Simulation summary

1. bare Ta(110), surface Ta atom (bonded to 10 Ta, and to F and S of the adsorbate; level with the adsorbate-free surface's top heavy atom; one of 2 alike) beside reacted SF6 (split into FS (on Ta) and 5 × F (on Ta)), coverage 0.81 per nm²: r2SCAN+rVV10 (remark: other products may be lower) shortest Ta–Ta bond length 2.75 Å, Ta-Ta bond length (max) 3.67 Å, distance from surface Ta to the bonded F atom of the adsorbate 2.21 Å, distance from surface Ta to the bonded S atom of the adsorbate 2.36 Å